(10-11)-oriented PdHfF6 surface (space group R-3), terminated by half a layer of Pd, with F beneath, from the bulk band edges by r²SCAN -> E_vac − E_VBM 8.4 eV